Calculated properties

r2SCAN predicts that CSi5 [#156] (under 2 GPa) has a lowest zone-center optical phonon frequency (negative if imaginary) of 106.7 cm-1.
r2SCAN gives AlB3N4 [#215] a lowest zone-center optical phonon frequency (negative if imaginary) of 473.0 cm-1, an orientation-averaged phonon thermal conductivity at 300 K of 132.6 W/m·K and an isotopically pure lattice thermal conductivity κ_pure at 300 K, averaged over x, y and z of 140.3 W/m·K.
r2SCAN predicts that TlLiCd3O4 [Cm] (on the lattice of CsLiCd3O4) has a lowest zone-center optical phonon frequency (negative if imaginary) of -37.35 cm-1.
HSE06 gives Al3NbRh2 [#123] (under biaxial strain of -1% in the (001) plane) a lowest zone-center optical phonon frequency (negative if imaginary) of 118.5 cm-1.
HISS predicts that HgNb3 [#223] has a lowest zone-center optical phonon frequency (negative if imaginary) of -42.89 cm-1.
AM05 predicts that ordered Mg0.75Hg0.25Te [#215] (under uniaxial strain of +1.5% in the [001] direction) has a lowest zone-center optical phonon frequency (negative if imaginary) of 32.56 cm-1.
r2SCAN gives ordered ZrTaSi0.5Ge0.5 [#74] (under biaxial strain of +1% in the (001) plane) a lowest zone-center optical phonon frequency (negative if imaginary) of 62.88 cm-1.
PET-MAD-S 1.6 (machine-learned potential) predicts that AgTiZr2 [#123] (in the Zr2TiCu lattice) (remark: doubtful: it relaxed to a cell whose proportions differ from the given one's by over 8%) has a lowest zone-center optical phonon frequency (negative if imaginary) of 130.5 cm-1.
r2SCAN predicts that NbB2 [P63/mmc] has a lowest zone-center optical phonon frequency (negative if imaginary) of 119.0 cm-1.
BEEF-vdW predicts that HfIn2N2 [#166] has a lowest zone-center optical phonon frequency (negative if imaginary) of 22.58 cm-1.
EAM (force field) gives Ta2Pd [I4/mmm] (remark: doubtful: it relaxed to a cell whose proportions differ from the given one's by over 8%) a lowest zone-center optical phonon frequency (negative if imaginary) of 71.00 cm-1.
PET-OMAD-S (machine-learned potential) predicts that Ga2InN6Sc3 [#156] has a lowest zone-center optical phonon frequency (negative if imaginary) of 43.06 cm-1.